DFT results

HSE06 ΔSCF on r2SCAN+rVV10 geometries predicts that a surface Al atom (bonded to 2 O, and to 2 F of the adsorbate; 0.9 Å above the adsorbate-free surface's top heavy atom) beside the adsorbed product of the step MoF6 → MoF5* + F* on Al2O3(0001) (α phase, clean surface) (coverage 0.73 per nm²) (remark: its lab check passed, but had no case like this; the product may have lower forms) has an Al 2p3/2 binding energy shift relative to the substrate peak of 0.27 eV.
PBEsol ΔSCF on r2SCAN+rVV10 geometries predicts that a surface Al atom (bonded to 6 Ru and 4 Al, and to As of the adsorbate; level with the adsorbate-free surface's top heavy atom) beside reacted AsH3 (split into AsH (on Al and Ru) and 2 × H (on Ru)) on clean RuAl(110) (coverage 1.00 per nm²) (remark: its lab check passed, but had no case like this; other products may be lower) has an Al 2p3/2 binding energy shift relative to the substrate peak of 0.42 eV.
RPBE ΔSCF on r2SCAN+rVV10 geometries predicts that a surface Al atom (bonded to 6 Ni and 4 Al, and to Cl of the adsorbate; 0.1 Å above the adsorbate-free surface's top heavy atom; one of 2 alike) beside intact adsorbed BCl3 on clean NiAl(110) (coverage 1.08 per nm²) (remark: its lab check passed, but had no case like this) has an Al 2p3/2 binding energy shift relative to the substrate peak of 0.45 eV.
PBEsol ΔSCF on r2SCAN+rVV10 geometries gives a surface Al atom (bonded to 3 N, and to C of the adsorbate; 0.2 Å above the adsorbate-free surface's top heavy atom) beside reacted AlMe2Cl (split into CH3AlCl (on Al and N) and CH3 (on Al)) on clean AlN(10-10) (coverage 1.08 per nm²) (remark: its lab check passed, but had no case like this; other products may be lower) an Al 2p3/2 binding energy shift relative to the substrate peak of 0.06 eV.